KYIn2I3Cl3 [P1, no. 1]
functional: PET-OMAD-S (machine-learned potential)
remark: doubtful: the cell and its end members may not have kept one structure
KYIn2Cl6–KYIn2I6 mixing energy (R3 endmembers as reference): -2.699 meV/atom

KYIn2I2Cl4 [P1, no. 1]
functional: PET-OMAD-S (machine-learned potential)
remark: doubtful: the cell and its end members may not have kept one structure
KYIn2Cl6–KYIn2I6 mixing energy (R3 endmembers as reference): 3.381 meV/atom